formula & space group & system & method & energy relative to the unstrained cell [meV/atom] & mean in-plane stress, positive in tension [GPa] \\
\hline
CsKCd2SPo2 & Cm & +3.6% biaxial strain in the (001) plane & r2SCAN+rVV10 & 9.155 & 1.074 \\
trigonal InAlP$_2$ & P3m1, #156 & +1.5% biaxial strain in the (0001) plane & N12 & 5.202 & 2.491 \\